We ran DFT (PBEsol) on W2MoCrN4 [P-3m1] (-0.75% uniaxial strain along [11-20]) (remark: doubtful) and found that its lattice constant a is 2.818 Å, its lattice constant c is 11.04 Å, its density is 12.56 g/cm³, its mean distance to the nearest neighbour is 2.114 Å, its shortest distance from Cr to its first shell of neighbours is 2.076 Å and its longest distance from Cr to its first shell of neighbours is 2.081 Å.
When ScInN₂ [P4/mmm] is calculated with PET-OMAD-S (machine-learned potential) (remark: without LO-TO splitting), the highest zone-center phonon is 521 cm⁻¹.
We ran DFT (PBEsol) on ZrRuN₂ [R3̄m] (-1.5% uniaxial strain along [11-20]) and found that its energy relative to the unstrained cell is 3.608 meV/atom and its uniaxial stress, positive in tension is -7.322 GPa.
We ran DFT (PBEsol) on Sr₂RuFeO₆ [P4/mmm] and found that its density of states within about 0.2 eV of the Fermi level is 0.436 states/eV per atom, its spin polarisation near the Fermi level is 23.29 % and its largest spin moment on one atom is 2.960 μB.
When PtBrCl [Cc] is calculated with DFT-LDA, the bulk modulus is 29 GPa.
When MnCr₂O₄ [F4̄3m] (+2% biaxial strain in the (001) plane) is calculated with hybrid DFT (HSE06), the largest spin moment on one atom is 4.033 μB.
We ran DFT-LDA on YLaN₂ [P4/mmm] (remark: doubtful) and found that its density of states within about 0.2 eV of the Fermi level is 0.110 states/eV per atom.
When cubic diamond (C) (+3.6% biaxial strain in the (001) plane, other dimensions held) is calculated with GW (G0W0 from PBE), the computed band gap is 4.4 eV. Experiment gives unstrained C (diamond, Fd-3m) a band gap of 5.3 eV (298 K).
When ScAl₃C₃ [P6₃/mmc] is calculated with DFT (PBEsol), the elastic constant C44 is 151.2 GPa, the Poisson's ratio (Hill average) is 0.180, the longitudinal speed of sound in a polycrystal is 10.42 km/s, the transverse speed of sound in a polycrystal is 6.513 km/s and the elastic Debye temperature is 945.9 K.
When Sc₅AlN₆ [P31m] is calculated with RPBE, the electron effective mass is 0.48 electron masses.
When fluorite IrO₂ is calculated with DFT (PBE), the density of states within about 0.2 eV of the Fermi level is 0.459 states/eV per atom and the mean Fermi velocity is 4.708 10⁵ m/s.
We ran DFT (PBEsol) on MgZnO₂ [Pmmn] (+2% biaxial strain in the (010) plane) and found that its computed band gap is 2.1 eV. Experimentally, Mg0.5Zn0.5O (alloy) has a band gap of 4.5 eV (film, metastable solid solution).
When ScNbSi₂ [Pmn2₁] (+2.4% biaxial strain in the (010) plane, other dimensions held) is calculated with DFT (PBEsol), the energy relative to the unstrained cell is 19.19 meV/atom and the mean in-plane stress, positive in tension is 7.767 GPa.
We ran DFT (PBE) on Zr2TiMoSi8 [P2] (-1% uniaxial strain along [100]) and found that its lattice constant a is 6.021 Å, its lattice constant b is 4.920 Å, its lattice constant c is 6.130 Å, its density is 5.042 g/cm³, its mean distance to the nearest neighbour is 2.558 Å and its shortest distance from Si to its first shell of neighbours is 2.519 Å.
We ran DFT-LDA on Hg2Cd2SeSTe2 [Pmm2] (+1% biaxial strain in the (001) plane) and found that its volume is 30 Å³ per atom.
When TaRuNiAl [P4mm] is calculated with DFT (PBEsol), the formation energy is -0.5 eV per atom.
When W₃Mo₂ [C2/m] (+1% biaxial strain in the (010) plane) is calculated with EAM (force field), the energy relative to the unstrained cell is 4.889 meV/atom and the mean in-plane stress, positive in tension is 4.852 GPa.
When CuInSe₂ [P4̄m2] is calculated with PBEsol0, the computed band gap is 0.8 eV. In the lab, CuInSe2 (chalcopyrite, I-42d) shows a band gap of 1.02 eV.
We ran DFT (r2SCAN) on SrCaO₂ [R3̄m] (at 2 GPa) and found that its lowest optical phonon at the zone centre (negative if imaginary) is 145.8 cm⁻¹.
When Ga₃P₂Sb [P3m1] is calculated with DFT-LDA, the volume is 22 Å³ per atom.
When Ga₄AlBP₆ [Cm] is calculated with DFT (PBEsol), the density is 3.745 g/cm³, the mean distance to the nearest neighbour is 2.225 Å, the lattice constant a is 13.96 Å, the lattice constant b is 3.720 Å, the lattice constant c is 8.918 Å and the β of the conventional cell is 105.7 °.
We ran DFT (PBEsol) on Zn₃STe₂ [C222] (+1.2% biaxial strain in the (001) plane) and found that its lattice constant a is 5.903 Å, its lattice constant b is 17.64 Å, its lattice constant c is 5.738 Å, its density is 5.373 g/cm³, its mean distance to the nearest neighbour is 2.457 Å and its shortest distance from Zn to its first shell of neighbours is 2.380 Å.
We ran PET-OMat-S (machine-learned potential) on ScVNb₂O₈ [C222] and found that its volume is 13 Å³ per atom.
We ran AM05 on GaBAsSb [Pmm2] (+3% uniaxial strain along [100]) (remark: doubtful) and found that its density of states within about 0.2 eV of the Fermi level is 0.040 states/eV per atom.
We ran PET-OMat-S (machine-learned potential) on Li₅HfP₃ [C2/c] and found that its volume is 18 Å³ per atom.
We ran HSE06@PBE on BaHgTe₂ [R3̄m] and found that its computed smallest direct gap is 0.890 eV.
We ran DFT (PBE) on a 2D slab of CuAlI₄ (remark: without LO-TO splitting) and found that its highest zone-center phonon is 290 cm⁻¹.
We ran DFT (r2SCAN) on InGa2SbN4 [P-42m] and found that its density of states within about 0.2 eV of the Fermi level is 0.147 states/eV per atom.
We ran SevenNet-0 (machine-learned potential) on TaNb₃S₈ [P2/m] and found that its shear modulus (Hill average) is 22.53 GPa, its Young's modulus (Hill average) is 57.85 GPa, its Poisson's ratio (Hill average) is 0.284, its longitudinal speed of sound in a polycrystal is 3.968 km/s, its transverse speed of sound in a polycrystal is 2.179 km/s and its elastic Debye temperature is 262.6 K.
We ran PBE0 on InHF₂ [P4/mmm] and found that its computed band gap is 3.1 eV.
When 1T-TiSe₂ (-1.5% biaxial strain in the (0001) plane) is calculated with DFT-LDA, the lowest optical phonon at the zone centre (negative if imaginary) is 144.4 cm⁻¹.
When B2 LiMg [Pm-3m] (at 6 GPa) is calculated with DFT (r2SCAN), the volume is 17 Å³ per atom.